1. LaAlO3 in non-crystalline form, one He atom, at one cell's lowest site, centred 2.49 Å from the nearest atom of the undisturbed glass, closest contact He to O 2.57 Å: rev-vdW-DF2 on r2SCAN+rVV10 geometries (remark: not checked against measurements; a learned potential made the glass; a lower site may be missing) gas insertion energy E_ins (w.r.t. the free gas, negative for binding) 0.26 eV
2. TiSi (space group Pnma), Zn on Ti's site: RPBE on r2SCAN geometries (remark: not checked against measurements) defect formation energy of dissolved Zn, chemical potentials fixed by bulk Zn and bulk Ti 3.06 eV